Calculated properties

According to PBEsol, orthorhombic PtAsO2F6 (Cmmm, #65) has a density of electronic states g(E) within roughly 0.2 eV on either side of the Fermi level of 0.543 states/eV per atom, a spin polarization around the Fermi energy of -73.42 % and a largest local spin magnetic moment μ_spin of 0.364 μB.